When the recoil ejection of S from the surface of single-layer MoS$_2$ (outward normal impulse on an outermost sulfur atom bound to the surface via 3 molybdenum neighbors, 1.40 nm² simulation cell at 0 K) is calculated with r²SCAN, the mean length of its S-Mo bonds to the surface (before the kick) is 2.40 Å, the q$_{Bader}$ of the kicked S (before the kick) is -0.57 e and the mean Bader charge on the bonded Mo neighbors before the kick is 1.13 e.